Task: estimate the PBEsol result for Si: the Si(001) surface with 4 N and 2 H added, structure 5fad80.
Answer: energy from the start -0.66 eV